orthorhombic CaMgSe2 in Cmcm by r²SCAN+rVV10 → energy separation between the two highest valence bands 0.05 eV
tetragonal Cs2OsO2F4 in I4/mmm by r²SCAN → energy separation between the two highest valence bands 2.22 eV
Ba(NH3)(BH4)2 in Pnma by r²SCAN → energy separation between the two highest valence bands 0.00 eV
monoclinic GaC4N2H4Cl3 in C2/c by r²SCAN+rVV10 → energy separation between the two highest valence bands 0.00 eV
orthorhombic SrPb4S5 in Immm by r²SCAN+rVV10 → energy separation between the two highest valence bands 0.38 eV
orthorhombic calcium pentafluoroaluminate in P2_12_12_1 by r²SCAN → energy separation between the two highest valence bands 0.00 eV
tetragonal Rb2PdCl2F4 in I4/mmm by r²SCAN → energy separation between the two highest valence bands 0.00 eV
rhombohedral praseodymium formate in R3m by r²SCAN → energy separation between the two highest valence bands 0.00 eV
orthorhombic BaCa3Ge2 in Pmc2_1 by r²SCAN → energy separation between the two highest valence bands 0.08 eV
monoclinic HgC4N3H5Cl2 in P2_1/m by r²SCAN+rVV10 → energy separation between the two highest valence bands 0.00 eV
K2LiAlBi2 in Ibam by r²SCAN+rVV10 → energy separation between the two highest valence bands 0.00 eV
monoclinic Ca6Si2O in P2_1/c by r²SCAN → energy separation between the two highest valence bands 0.00 eV
orthorhombic K2Zn3S4 in Ibam by r²SCAN → energy separation between the two highest valence bands 0.00 eV
tetragonal Ag3Zn2F7 in I4/mmm by r²SCAN → energy separation between the two highest valence bands 0.00 eV
trigonal Ca4O3(OH)2 in P-3m1 by r²SCAN+rVV10 → energy separation between the two highest valence bands 0.00 eV
orthorhombic Rb4Au2SbP in Amm2 by r²SCAN+rVV10 → energy separation between the two highest valence bands 0.68 eV
orthorhombic Rb4PoO in Cmcm by r²SCAN+rVV10 → energy separation between the two highest valence bands 0.00 eV
cubic HfOsBe4 in F-43m by r²SCAN → energy separation between the two highest valence bands 1.07 eV
orthorhombic Fr2PtPo2 in Immm by r²SCAN+rVV10 → energy separation between the two highest valence bands 0.29 eV
trigonal Cs2LiAlH6 in P-3m1 by r²SCAN → energy separation between the two highest valence bands 0.00 eV
monoclinic LaAsO3 in P2_1/m by r²SCAN → energy separation between the two highest valence bands 0.08 eV
tetragonal RaGa2Po4 in I422 by r²SCAN+rVV10 → energy separation between the two highest valence bands 0.16 eV
monoclinic CsAgZn2Cl6 in C2/c by r²SCAN+rVV10 → energy separation between the two highest valence bands 0.00 eV
orthorhombic Ba3CaO4 in Amm2 by r²SCAN → energy separation between the two highest valence bands 0.02 eV